Computed values

With PET-OMat-S (machine-learned potential), we obtain for Mg2ZnSTe2 (P3m1, no. 156) a B_0 of 39 GPa.
Calculations on Ta (Im-3m) with optB88-vdW yield a B_0 of 201 GPa. As measured, it has a bulk modulus of 191 GPa (bcc).
With PBEsol, we obtain for Cd3Mg3SSe5 (P3m1, no. 156) a B_0 of 51 GPa.
Calculations on SrCdO2 (R-3m, no. 166) with PBE yield a B_0 of 98 GPa.